Computed values

Compound  Symmetry  Theory  Electron mean free path at 300 K [nm]
CuBa  No. 194  phonons alone in PBEsol, at 300 K  12.4
Cu₂CaGe₂  No. 139  phonons alone in PBEsol, at 300 K  12.5
In₄Pt₂Li  No. 123  phonons alone in PBEsol, at 300 K  14.7
Al₂ZnTi  No. 123  phonons alone in PBEsol, at 300 K  21.7
ZnCuPd₂  No. 123  phonons alone in r²SCAN, at 300 K  52.3
NbBC  Cmcm  phonons alone in PBEsol, at 300 K  7.9
BaCdSi  P63/mmc  phonons alone in PBEsol, at 300 K  10.3
AcBaSb  No. 139  phonons alone in PBEsol, at 300 K  3.4
Ga₃CuRu₄  No. 229  phonons alone in PBEsol, at 300 K  5.4
Ir₂CsAs₂  No. 139  phonons alone in PBEsol, at 300 K  9.8
Hf2CTe  P63/mmc  phonons alone in PBEsol, at 300 K  20.1
LiReIr4Zn2  P-6m2  phonons alone in PBEsol, at 300 K  7.0
Th₂As₃S  No. 99  phonons alone in PBEsol, at 300 K  7.9
Ta₂Te  No. 129  phonons alone in PBEsol, at 300 K  2.3
AlLaSiH  No. 156  phonons alone in PBEsol, at 300 K  5.4
LuGe  No. 63  phonons alone in PBEsol, at 300 K  8.7
ZnZr₂  No. 139  phonons alone in r²SCAN, at 300 K  2.5
PdMg₂Ca  No. 63  phonons alone in PBEsol, at 300 K  13.7
ZnCuBaAs₂  No. 119  phonons alone in PBEsol, at 300 K  4.8
LiCu2S2  P-4m2  phonons alone in PBEsol, at 300 K  6.2
Pd2AuIn  I4/mmm  phonons alone in PBEsol, at 300 K  22.8
ThPbSe  No. 129  phonons alone in PBEsol, at 300 K  17.3
ZrHfSc₂Sb₂  No. 115  phonons alone in r²SCAN, at 300 K  3.7
V₂C  No. 58  phonons alone in PBEsol, at 300 K  6.4